DFT results

r2SCAN predicts that InGa<sub>5</sub>AsP<sub>5</sub> (#156) has a V/N of 21.5 Å³/atom.
PBEsol gives Mn<sub>2</sub>C (#58) a V/N of 9.3 Å³/atom.